According to r²SCAN+rVV10, the reaction Cl* → Cl(g) (desorption of a radical) at a surface In atom on InP(111)A-2×2, otherwise clean (nothing adsorbed on one neighboring P, simulation cell of 1.80 nm²) has an initial-state length of the breaking In–Cl bond of 2.40 Å.